Calculated properties

In the lab, SiO2 (amorphous) shows a band gap of 8.9 eV (approximate). With HSE06, we obtain for beta-quartz SiO2 a computed band gap of 7.50 eV.
Calculations on Ni5PdO8 [Pmmm, No. 47] with r2SCAN yield a computed band gap of 0.93 eV.